Simulation summary

When H2O2 adsorbed on β-Si3N4(0001) with 6.0 OH and 6.0 NH per nm² (coverage 0.67 per nm², intact) is calculated with HSE06-D3//r²SCAN+rVV10 (remark: not checked against measurements; the surface is metastable, as it has a lower form), the electronic adsorption energy ΔE_ads, exothermic negative is -0.60 eV. We ran CCSD(T)-corrected RPA+rSE//r²SCAN+rVV10 on AlMe3 adsorbed on Si(100)-(2×1), with one OH and one H on each dimer, and every OH on the same side of the row (molecular adsorbate, areal density 0.85 nm⁻²) (remark: not checked against measurements; counts from the monomer, though the vapour can be largely dimers; at best metastable, as a reacted form is lower in r2SCAN+rVV10) and found that its electronic adsorption energy ΔE_ads, exothermic negative is -1.25 eV. We ran RPBE-D3//r²SCAN+rVV10 on Zr(NEtMe)4 adsorbed on hydroxylated α-Al2O3(0001), with 15.3 bridging OH per nm² (coverage 0.73 per nm², intact) (remark: not checked against measurements) and found that its electronic adsorption energy ΔE_ads, exothermic negative is -1.32 eV. When AlMe3 adsorbed on fluorinated β-Ga2O3(010), with 2.9 terminal F and 8.7 bridging F per nm² (molecular adsorbate, areal density 0.73 nm⁻²) is calculated with rev-vdW-DF2//r²SCAN+rVV10 (remark: not checked against measurements; partly dissociated, with a bond stretched by over 18%; counts from the monomer, though the vapour can be largely dimers; the surface is metastable, as it has a lower form; at best metastable, as a reacted form is lower in r2SCAN+rVV10), the electronic adsorption energy ΔE_ads, exothermic negative is -1.87 eV. When atomic I adsorbed on Si-terminated tetragonal MoSi2(112) is calculated with r²SCAN+rVV10//rev-vdW-DF2 (remark: the same calculation in rev-vdW-DF2 missed its lab check), the adsorbate binding energy (negative = attractive) is -2.79 eV and the E_form using HI gas and H2 gas as references is -1.70 eV. When SiH2Cl2 on GaN(0001) where each top Ga atom carries either NH2 (three in four) or NH3 (one in four) (molecular adsorbate, areal density 0.95 nm⁻²) is calculated with RPBE-D3//r²SCAN+rVV10 (remark: not checked against measurements; the slab has an unscreened polarization field), the electronic adsorption energy ΔE_ads, exothermic negative is -0.36 eV. When clean monoclinic ZrO2(-111) substrate after H2O2 adsorption (molecular adsorbate, areal density 0.75 nm⁻²) is calculated with HSE06-D3//r²SCAN+rVV10 (remark: at best metastable, as a reacted form is lower in r2SCAN+rVV10), the electronic adsorption energy ΔE_ads, exothermic negative is -1.41 eV. We ran rev-vdW-DF2//r²SCAN+rVV10 on MeCHO adsorbed on amorphous HfO2 with 6.7 OH per nm² (molecular adsorbate, areal density 0.84 nm⁻²) (remark: not checked against measurements; one small patch, and a learned potential made the glass; a bond of the surface opens) and found that its electronic adsorption energy ΔE_ads, exothermic negative is -1.05 eV. When cyclo[CH2CH2CH2CH2CH2] adsorbed on Si-terminated C54-TiSi2(111) is calculated with rev-vdW-DF2 (remark: this method missed its lab check), the adsorbate binding energy (negative = attractive) is -0.41 eV and the E_form using CH4 gas and H2 gas as references is 3.05 eV. We ran RPBE//rev-vdW-DF2 on H2 on the (10-15) surface of ruthenium precovered with 11.8 oxygen atoms per nm² (in-plane cell area 1.35 nm²) (remark: the same calculation in rev-vdW-DF2 missed its lab check on clean surfaces; the search may have missed a lower arrangement of the layer) and found that its adsorbate binding energy (negative = attractive) is 0.14 eV. When AlCl3 on Al/Rh-terminated RhAl(110) is calculated with RPBE//rev-vdW-DF2 (remark: the same calculation in rev-vdW-DF2 missed its lab check), the adsorbate binding energy (negative = attractive) is -0.94 eV and the formation energy referenced to solid Al and gas-phase HCl and H2 is -3.83 eV. When TaCl5 adsorption on Ge(100)-2×1 with a single Cl on each atom of every dimer (molecular adsorbate, areal density 0.78 nm⁻²) is calculated with RPBE-D3//r²SCAN+rVV10 (remark: not checked against measurements), the electronic adsorption energy ΔE_ads, exothermic negative is -0.20 eV. We ran vdW-DF2 on HNEtMe adsorbed on Ir(111), with a quarter layer of O in fcc hollows (2×2) (molecular adsorbate, areal density 0.98 nm⁻²) (remark: not checked against measurements) and found that its electronic adsorption energy ΔE_ads, exothermic negative is -1.19 eV. We ran r²SCAN+rVV10//rev-vdW-DF2 on H2 adsorbed at the Ru/Si-terminated (110) face of CsCl-type RuSi (remark: the same calculation in rev-vdW-DF2 missed its lab check) and found that its adsorbate binding energy (negative = attractive) is -0.48 eV. We ran HSE06-D3//r²SCAN+rVV10 on 1,3-cyclohexadiene adsorbed on α-cristobalite SiO2(101) with 4.9 single silanols per nm² (molecular adsorbate, areal density 0.61 nm⁻²) (remark: the same calculation in r2SCAN+rVV10 missed its lab check) and found that its electronic adsorption energy ΔE_ads, exothermic negative is -0.64 eV. When (benzene)(1,3-cyclohexadiene)ruthenium adsorbed on bare α-MoO3(010) (molecular adsorbate, areal density 0.77 nm⁻²) is calculated with r²SCAN+rVV10 (remark: not checked against measurements; the program warned about an electronic state; the gap nearly closes, so it's sensitive to the cell and method), the electronic adsorption energy ΔE_ads, exothermic negative is -1.35 eV. We ran rev-vdW-DF2 on cyclo[C(CH3)CH2CH2CHCHCH](ads) on Mo(110) (remark: this method missed its lab check) and found that its adsorbate binding energy (negative = attractive) is -2.61 eV and its E_form using CH4 gas and H2 gas as references is 4.38 eV. We ran rev-vdW-DF2 on Al(N(CH3)2)2I adsorbed on Al-terminated θ-CuAl2(001) (remark: this method missed its lab check) and found that its adsorbate binding energy (negative = attractive) is -2.85 eV and its formation energy with Al(s), CH4(g), NH3(g), HI(g) and H2(g) as reference species is -0.55 eV. We ran vdW-DF2 on EtNH2 adsorbed on bare Co(0001) (molecular adsorbate, areal density 1.19 nm⁻²) (remark: the same calculation in r2SCAN+rVV10 missed its lab check) and found that its electronic adsorption energy ΔE_ads, exothermic negative is -0.80 eV. When atomic O adsorbed on bare Cu(111) (coverage 1.14 per nm²) is calculated with rev-vdW-DF2 (remark: the same calculation in r2SCAN+rVV10 missed its lab check), the electronic adsorption energy ΔE_ads, exothermic negative is -4.83 eV and the Ead referenced to 0.5 O2 is -1.75 eV. We ran optB88-vdW//rev-vdW-DF2 on CH3OH(ads) on Ni(111) (remark: the same calculation in rev-vdW-DF2 missed its lab check) and found that its adsorbate binding energy (negative = attractive) is -0.63 eV and its formation energy relative to CH4(g), H2O(g) and H2(g) is 0.52 eV. We ran rev-vdW-DF2 on Al(iPr-amd)I2 on the Al/Co-terminated CoAl(110) surface (iPr-amd: N,N'-diisopropylacetamidinate) (remark: this method missed its lab check; an adsorbate has partly split) and found that its adsorbate binding energy (negative = attractive) is -3.61 eV and its formation energy with Al(s), CH4(g), NH3(g), HI(g) and H2(g) as reference species is -0.36 eV. When W(CO)6 adsorbed on hydroxylated anatase TiO2(001), with 4.7 terminal OH per nm² (coverage 0.78 per nm², intact) is calculated with HSE06-D3//r²SCAN+rVV10 (remark: not checked against measurements; the real surface's reconstruction is left out), the electronic adsorption energy ΔE_ads, exothermic negative is -0.76 eV. We ran vdW-DF2 on acetylacetone (enol) adsorbed on W(110), with half a layer of O in threefold hollows (2×1) (molecular adsorbate, areal density 0.88 nm⁻²) (remark: not checked against measurements) and found that its electronic adsorption energy ΔE_ads, exothermic negative is -0.28 eV. When 2,2,6,6-tetramethyl-3,5-heptanedione (enol) adsorbed on 4H-SiC(0001), with one OH on each top Si atom (molecular adsorbate, areal density 0.56 nm⁻²) is calculated with r²SCAN+rVV10 (remark: not checked against measurements; an idealized termination), the electronic adsorption energy ΔE_ads, exothermic negative is -0.77 eV. We ran RPBE//rev-vdW-DF2 on Rh(EtCp)(chd) adsorbed on Rh(211) (chd: 1,3-cyclohexadiene) (remark: the same calculation in rev-vdW-DF2 missed its lab check) and found that its adsorbate binding energy (negative = attractive) is -0.45 eV and its formation energy referenced to solid Rh and gas-phase CH4 and H2 is 15.01 eV. When atomic F adsorbed on hydroxylated wurtzite ZnO(10-10), with 3.0 terminal OH, 3.0 bridging OH and 3.0 H2O per nm² (areal density of adsorbates: 0.75 nm⁻²) is calculated with rev-vdW-DF2//r²SCAN+rVV10 (remark: not checked against measurements; a self-trapped state could be lower; the gap nearly closes, so it's sensitive to the cell and method), the electronic adsorption energy ΔE_ads, exothermic negative is -2.23 eV and the Ead referenced to 0.5 F2 is -1.06 eV. When SiF3CH3 adsorbate on Si-terminated RhSi(011) with the MnP structure (lattice axes b < a < c) is calculated with optB88-vdW//rev-vdW-DF2 (remark: the same calculation in rev-vdW-DF2 missed its lab check), the adsorbate binding energy (negative = attractive) is -0.41 eV and the formation energy referenced to gas-phase CH4, SiH4, HF and H2 is -4.44 eV. When Ni(iPr-dad)2 adsorbed on Al/Ni-terminated NiAl(110) (iPr-dad: 1,4-diisopropyl-1,4-diazabutadiene) is calculated with RPBE//rev-vdW-DF2 (remark: the same calculation in rev-vdW-DF2 missed its lab check), the adsorbate binding energy (negative = attractive) is 0.45 eV and the E_form using solid Ni and CH4, NH3 and H2 gases as references is 19.95 eV. When SiPh(OMe)3 adsorbed on TiN(111), with a full layer of O in the places of the next N (molecular adsorbate, areal density 0.68 nm⁻²) is calculated with rev-vdW-DF2 (remark: not checked against measurements; an idealized termination; a bond of the surface opens), the electronic adsorption energy ΔE_ads, exothermic negative is -1.40 eV. We ran RPBE on atomic O adsorbed on bare TaC(100) (coverage 0.78 per nm²) (remark: the same calculation in r2SCAN+rVV10 missed its lab check; a bond of the surface opens) and found that its electronic adsorption energy ΔE_ads, exothermic negative is -5.90 eV and its Ead referenced to 0.5 O2 is -3.00 eV.